DFT results

r²SCAN gives an O vacancy with added N near the interface of La-doped HfO2/SiO2 on Si(001) (0.2 Å into the amorphous HfO2 from interface 2, the first interface of SiO2 with HfO2) (remark: one site in one model; shallow levels aren't counted) a stable charge across the gap of Si of -1 e.

HISS gives a Si dangling bond (backed by three Si, a centre of the Pb family) with added OH near the interface of Si(001)/Si2N2O interface (0.9 Å into the Si from interface 1) (remark: one site in one model; shallow levels aren't counted; a lower structure may be missing; its depth differs with its charge) a stable charge across the gap of Si of 0.00 e.

r²SCAN predicts that near-interfacial oxygen vacancy in the Al2O3/Si(001) system (0.5 Å into the amorphous Al2O3 from interface 2, the lower (001) face of Si against Al2O3, at a site bonded to 1 Al + 1 Si) (remark: one site in one model; shallow levels aren't counted) has a stable charge across the gap of Si of 0.00 e.